Simulation summary

DSH gives AuGaSTe in Cc a calculated band gap of 2.81 eV.
r2SCAN meta-GGA predicts that ClHMg in No. 194 has a calculated band gap of 3.73 eV.
HSE06 hybrid DFT predicts that ZnSnGePAs in P1 has a calculated band gap of 0.43 eV.
DFT-LDA predicts that MoNbTi6 in No. 123 has a calculated band gap of 0.00 eV.
HSE06 hybrid DFT predicts that Ba4BrPTe2 in No. 139 has a calculated band gap of 1.56 eV.
HSE06 hybrid DFT gives CsS3Sn in No. 2 a calculated band gap of 2.82 eV. Experimentally, it has a band gap of 2.44 eV (triclinic).
DFT (PBEsol) predicts that MnMo3V4 in No. 123 (P4/mmm ordering, 33% unlike pairs) has a calculated band gap of 0.00 eV.
DSH predicts that Hg3Rb2S8Ti2 in No. 2 has a calculated band gap of 3.64 eV.
HSE06 hybrid DFT predicts that Ga4Se8Sn in No. 160 has a calculated band gap of 0.44 eV.
HISS gives A15 Cr3Pt in No. 223 a calculated band gap of 0.00 eV.
HSE06 hybrid DFT gives ZrGe5As8 in I-4 a calculated band gap of 0.00 eV.
DFT-LDA predicts that In2MgSe4 in No. 227 has a calculated band gap of 0.74 eV.
HSE06 hybrid DFT gives double perovskite La2NaO6Ta a calculated band gap of 5.67 eV.
MS-PBEl predicts that CoHfIrSc in No. 216 (-1% (110) biaxial strain) has a calculated band gap of 0.00 eV.
HSE12 gives IrNi5TaTi in No. 25 a calculated band gap of 0.00 eV.
AM05 gives B2 CoGa (-0.75% (111) biaxial strain) a calculated band gap of 0.00 eV.